When PbBi2F8 (space group C2/m) is calculated with HSE06, the calculated E$_{g}$ (direct) is 5.86 eV.
When LiMn$_{2}$Zn$_{2}$P$_{3}$ (space group Cm) is calculated with r2SCAN+rVV10, the maximum magnetic moment on an individual atom is 3.82 μB, the magnetization is 0.00 T and the energy gain of the FM state over the most stable alternative spin configuration is -372 meV per magnetic atom.
We ran PBE linear response, mean field on TiMnFe$_{2}$Co$_{4}$ (space group I4/mmm) (transition: Curie) and found that its mean-field Curie temperature from linear-response theory is 1757 K.
When ScNbI$_{6}$ (space group P2/m) is calculated with r2SCAN+D4, the maximum magnetic moment on an individual atom is 0.66 μB, the magnetization is 0.00 T and the energy gain of the FM state over the most stable alternative spin configuration is -1 meV per magnetic atom.
When RbTl$_{2}$GaF$_{6}$ (space group Fm$\bar{3}$m) is calculated with HSE06, the calculated E$_{g}$ (direct) is 5.97 eV.
When LiLa$_{2}$RuO$_{6}$ (space group P4$_{2}$/n) is calculated with HSE06, the calculated E$_{g}$ (direct) is 2.53 eV.
We ran r2SCAN on Fe3Co2 (space group R-3m) and found that its net magnetization is 2.39 Bohr magnetons per atom.
We ran PBE on Cs$_{4}$ZrSe$_{4}$ (space group P$\bar{4}$2$_{1}$c) and found that its V/N is 45.2 Å³ per atom.
We ran r2SCAN+rVV10 on Hg$_{2}$ScBr$_{5}$ (space group C2/m) and found that its net magnetization is 0.00 Bohr magnetons per atom.
We ran HSE06 on Na2PdS6 (space group I4/m) and found that its calculated energy band gap is 1.80 eV.
When Li5Nd3C2 (space group P4/mmm) is calculated with r2SCAN+rVV10, the ρ is 3.49 g cm⁻³ and the DOS at E$_{F}$ is 0.621 per eV per atom.
We ran r2SCAN on SrUON2 (space group Pnma) and found that its net magnetization is 0.00 Bohr magnetons per atom.